Computed values

Within a mean-field microkinetic model on rev-vdW-DF2 (worse than guessing on published processes), thermal atomic layer deposition of nickel on Ni(111) from Ni(Me-amd)2, CH3CH2I and H2 dosed in that order (doses: 10 Pa for 2 s then 100 Pa for 10 s then 100 Pa for 10 s, with 5 s purges, Me-amd: N,N'-dimethylacetamidinate) (remark: this model missed its lab check; the model has no sink for the precursor's carbon, so any that stays limits growth; by-products leave only because the model's crowding weakens their binding; self-limited growth) is found to have a net GPC (Ni, 300 °C) of 1.0 atoms/nm² and a net GPC (Ni, 400 °C) of 2.4 atoms/nm².